revPBE gives CsSnClI2 (space group Pmmm) an electron effective mass of 0.78 electron masses.
r2SCAN gives WMoN2 (space group Imm2) (-2% uniaxial strain along [100]) a density of states within about 0.2 eV of the Fermi level of 0.508 states/eV per atom, a mean Fermi velocity of 6.049 10⁵ m/s, an energy relative to the unstrained cell of 7.646 meV/atom and a uniaxial stress, positive in tension of -11.68 GPa.
RPBE gives sodium tellurite (space group Pma2) (-0.75% uniaxial strain along [100]) a hole mass (harmonic mean over directions) of 1.905 m_e.
PET-OMat-S (machine-learned potential) gives VNiSi4 (space group R-3m) (remark: without LO-TO splitting) a highest zone-center phonon of 384 cm⁻¹.
PBEsol gives Ge2Si3C3Sn2 (space group R3m) (-2% biaxial strain in the (0001) plane) a lattice constant a of 3.518 Å, a lattice constant c of 45.09 Å, a density of 5.184 g/cm³, a mean distance to the nearest neighbour of 2.085 Å, a shortest distance from Sn to its first shell of neighbours of 2.164 Å and a longest distance from Sn to its first shell of neighbours of 2.176 Å.
PBEsol gives SRO (space group I4/mcm) (+1.6% biaxial strain in the (001) plane, other dimensions held) a mean distance to the nearest neighbour of 2.103 Å, a shortest distance from Sr to its first shell of neighbours of 2.558 Å and a longest distance from Sr to its first shell of neighbours of 3.047 Å.
PET-OMAD-S (machine-learned potential) gives In3BAl2N6 (space group Cm) a lowest optical phonon at the zone centre (negative if imaginary) of -392.8 cm⁻¹.
HSE06 gives Zn4Se3S (space group Pm-3m) a calculated band gap of 0.00 eV.
rev-vdW-DF2 predicts that hexagonal GST-147 (+2.4% biaxial strain in the (0001) plane) has an energy relative to the unstrained cell of 7.549 meV/atom and a mean in-plane stress, positive in tension of 1.493 GPa.
PET-OMat-S (machine-learned potential) gives WMn (space group P4/mmm) a formation energy of 0.09 eV per atom.
PET-MAD-S 1.6 (machine-learned potential) gives PdAg3Cu2Sn2 (space group Pm) a formation energy of -0.03 eV per atom.
PET-OMat-S (machine-learned potential) predicts that CdNiO2 (space group R-3m) has a volume of 11.4 Å³ per atom.